DFT results

Q: What does DFT (PBEsol) give for PtEu₄ [P2/m] (remark: without LO-TO splitting)?
A: The highest zone-center phonon frequency is 125 cm-1.

Task: estimate the DFT (r2SCAN) result for Sr2YAuO6 [Fm-3m] (remark: without LO-TO splitting).
Answer: highest zone-center phonon frequency 788 cm-1